Computed values

When a neutral selenium antisite on the iodine site (SeI) in Mo₃Se₃I (No. 148) (28-atom cell) is calculated with DFT-PBEsol, the near-Fermi-level density of states (DOS, window half-width ≈ 0.4 eV) is 0.643 states/eV per atom.